DFT results

When ZrTi3N4 (Pm-3m) is calculated with AM05, the electronic density of states near the Fermi level (within about 0.4 eV) is 0.408 states/eV per atom. When Si2CGe (P3m1) is calculated with DFT-PBE, the electronic density of states near the Fermi level (within about 0.4 eV) is 0.172 states/eV per atom. We ran DFT-r2SCAN on a neutral Fe vacancy in Fe2Ni (I4/mmm) (27-atom cell) and found that its electronic density of states near the Fermi level (within about 0.4 eV) is 0.666 states/eV per atom, its near-E_F spin polarization is -59.09 %, its total spin magnetic moment of the cell is 54.23 μ_B and its max. atomic spin moment m_s is 3.034 μ_B. When the neutral Al vacancy (VAl) (next to 3 Al and 8 Cu) in η2-AlCu (30-site supercell) is calculated with r2SCAN+D4, the electronic density of states near the Fermi level (within about 0.4 eV) is 0.230 states/eV per atom. When Ga2AlN2As (P3m1) is calculated with DFT-r2SCAN, the electronic density of states near the Fermi level (within about 0.4 eV) is 0.153 states/eV per atom. When Al incorporated on the Si sublattice (AlSi) in Sc4Ir7Si6 (Im-3m) (1-in-12 replacement) is calculated with DFT-PBEsol, the electronic density of states near the Fermi level (within about 0.4 eV) is 0.450 states/eV per atom. We ran DFT-PBEsol on the neutral Li vacancy (VLi) (14-fold site) in Li2Ga (Cmcm) (36-site supercell) and found that its electronic density of states near the Fermi level (within about 0.4 eV) is 0.264 states/eV per atom. We ran DFT (LDA) on neutral Si on the Ni site (SiNi) in CoNiSi4 (R-3m) (24-site supercell) and found that its electronic density of states near the Fermi level (within about 0.4 eV) is 0.272 states/eV per atom.